- loss of one H atom from adsorbed SiH(CH3)3 to the Ni(111) surface, leaving Si(CH3)3* and H*: harmonic transition-state theory on optB88-vdW//rev-vdW-DF2 (remark: the same calculation in rev-vdW-DF2 missed its lab check on barriers; the path may rise further; it probably has a faster way to split; only an estimate, as no saddle converged) log10 of the forward rate constant in s⁻¹ at 200 °C 8.6, log10 of the forward rate constant in s⁻¹ at 300 °C 9.2, log10 of the forward rate constant in s⁻¹ at 400 °C 9.5, base-10 logarithm of the per-site reverse rate constant in s⁻¹ at 300 °C and unit coverages 2.0, log10 of the reactive sticking probability at 300 °C -1.5
- reaction Ir(CH2CHCHCH2)(Cp)* → Ir(CH2CHCHCH2)* + (Cp)* on Ir(211) precovered with 1.6 (Cp) per nm², cell cross-section 1.82 nm^2: harmonic transition-state theory on rev-vdW-DF2 (remark: this method missed its lab check on clean surfaces' barriers; the barrier may be too high, as the path starts above the reactants' lowest state; DFT didn't follow the whole path; may be too fast, as any rise to the separated fragments isn't counted) log10 of the forward rate constant in s⁻¹ at 200 °C -3.4, log10 of the forward rate constant in s⁻¹ at 300 °C -0.7, log10 of the forward rate constant in s⁻¹ at 400 °C 1.2, log10 of the reactive sticking probability at 300 °C, assuming no blocking by the layer 0.0
- the reaction Rh(Me-amd)(CO)2* + O* → Rh(Me-amd)(CO)* + CO2* on Rh(111) precovered with 10.2 O per nm², 1.57 nm² cell, Me-amd: N,N'-dimethylacetamidinate: harmonic transition-state theory on optB88-vdW//rev-vdW-DF2 (remark: the same calculation in rev-vdW-DF2 missed its lab check on clean surfaces' barriers; the barrier may be too high, as the path starts above the reactants' lowest state; the barrier may be too low, as DFT didn't follow the whole path; a lower path may have been missed; DFT didn't follow the whole path; may be too fast, as any rise to the separated fragments isn't counted) common logarithm of the rate constant of the forward reaction in s⁻¹ per site, at 200 °C and unit coverages -0.6, common logarithm of the rate constant of the forward reaction in s⁻¹ per site, at 300 °C and unit coverages 1.8, common logarithm of the rate constant of the forward reaction in s⁻¹ per site, at 400 °C and unit coverages 3.5
- the reaction Ni(cyclo[CCHCHCHCH])(CH2CHCH2)* → Ni(CH2CHCH2)* + cyclo[CCHCHCHCH]* on Al-terminated NiAl(100): harmonic transition-state theory on rev-vdW-DF2 (remark: this method missed its lab check on barriers; an adsorbate's ring lies on the surface, and has nearly left its metal; the saddle has no imaginary mode on a rigid slab; close to its periodic image, so may depend on the cell's size) log10 of the forward rate constant in s⁻¹ at 200 °C 7.1, log10 of the forward rate constant in s⁻¹ at 300 °C 8.2, log10 of the forward rate constant in s⁻¹ at 400 °C 9.0
- HfH(NH2)F(a) → HfH(NH2)(a) + F(a) on HfN(100)-Hf/N: harmonic transition-state theory on r²SCAN+rVV10//rev-vdW-DF2 (remark: the same calculation in rev-vdW-DF2 missed its lab check on barriers) log10 of the forward rate constant in s⁻¹ at 200 °C 1.2, log10 of the forward rate constant in s⁻¹ at 300 °C 3.2, log10 of the forward rate constant in s⁻¹ at 400 °C 4.6, base-10 logarithm of the per-site reverse rate constant in s⁻¹ at 300 °C and unit coverages 5.4
- reaction Ru(CH2CHCHCH2)(PhEt)* → Ru(cyclo[C(CH2CH2)CHCHCHCHCH])(CH2CHCHCH2)* + H* on Ru(10-15) precovered with 1.2 PhEt per nm², 1.69 nm² cell, PhEt: ethylbenzene: harmonic transition-state theory on r²SCAN+rVV10//rev-vdW-DF2 (remark: the same calculation in rev-vdW-DF2 missed its lab check on clean surfaces' barriers; an adsorbate's ring lies on the surface, and has nearly left its metal; the barrier may be too high, as the path starts above the reactants' lowest state; may be too fast, as any rise to the separated fragments isn't counted) log10 of the forward rate constant in s⁻¹ at 200 °C 3.3, log10 of the forward rate constant in s⁻¹ at 300 °C 4.7, log10 of the forward rate constant in s⁻¹ at 400 °C 5.8
- decomposition of N2* to 2 N* on Si-terminated Mo5Si3(110): harmonic transition-state theory on rev-vdW-DF2 (remark: this method missed its lab check on barriers) log10 of the forward rate constant in s⁻¹ at 200 °C -0.6, log10 of the forward rate constant in s⁻¹ at 300 °C 1.6, log10 of the forward rate constant in s⁻¹ at 400 °C 3.2, base-10 logarithm of the per-site reverse rate constant in s⁻¹ at 300 °C and unit coverages -10.2, log10 of the reactive sticking probability at 300 °C -10.0
- the reaction TaI5* → TaI4* + I* on Si-terminated TaSi2(10-12) precovered with 11.8 Si per nm², 1.53 nm² cell: harmonic transition-state theory on r²SCAN+rVV10//rev-vdW-DF2 (remark: the same calculation in rev-vdW-DF2 missed its lab check on clean surfaces' barriers; an adsorbed state may be short-lived; the saddle has no imaginary mode on a rigid slab; may be too fast, as any rise to the separated fragments isn't counted) log10 of the forward rate constant in s⁻¹ at 200 °C 8.8, log10 of the forward rate constant in s⁻¹ at 300 °C 9.4, log10 of the forward rate constant in s⁻¹ at 400 °C 9.8
- SiClCH3(a) → CH3(a) + SiCl(a), CoSi2(110), Co/Si termination: harmonic transition-state theory on RPBE//rev-vdW-DF2 log10 of the forward rate constant in s⁻¹ at 200 °C 2.3, log10 of the forward rate constant in s⁻¹ at 300 °C 4.0, log10 of the forward rate constant in s⁻¹ at 400 °C 5.2, base-10 logarithm of the per-site reverse rate constant in s⁻¹ at 300 °C and unit coverages 2.3
- the reaction AlBr2Cl* → AlBrCl* + Br* on Al-terminated D023-ZrAl3(110): harmonic transition-state theory on RPBE//rev-vdW-DF2 log10 of the forward rate constant in s⁻¹ at 200 °C 12.1, log10 of the forward rate constant in s⁻¹ at 300 °C 12.2, log10 of the forward rate constant in s⁻¹ at 400 °C 12.2, base-10 logarithm of the per-site reverse rate constant in s⁻¹ at 300 °C and unit coverages 10.0, log10 of the reactive sticking probability at 300 °C 0.0
- reaction MoH2(EtCp)2* → MoH(EtCp)2* + H* on Mo(110) precovered with 9.1 H per nm², cell cross-section 1.75 nm^2: harmonic transition-state theory on optB88-vdW//rev-vdW-DF2 (remark: the same calculation in rev-vdW-DF2 missed its lab check on clean surfaces' barriers; an adsorbate's ring lies on the surface, and has nearly left its metal; may be too fast, as any rise to the separated fragments isn't counted) log10 of the forward rate constant in s⁻¹ at 200 °C 10.3, log10 of the forward rate constant in s⁻¹ at 300 °C 10.8, log10 of the forward rate constant in s⁻¹ at 400 °C 11.1
- NH3(ads) → NH2(ads) + H(ads) on NbSi2(10-12) (Si termination, N precoverage 5.9 nm⁻²), cell cross-section 1.53 nm^2: harmonic transition-state theory on rev-vdW-DF2 (remark: this method missed its lab check on clean surfaces' barriers; the surface itself rearranges; the layer rearranges into a lower form than its reference; an adsorbed state may be short-lived; the layer has a lower arrangement that the search missed; counts from the reactant's rearranged layer; the top may be too high, as its layer is in a higher form than the reactant's) log10 of the forward rate constant in s⁻¹ at 200 °C 2.1, log10 of the forward rate constant in s⁻¹ at 300 °C 3.8, log10 of the forward rate constant in s⁻¹ at 400 °C 5.0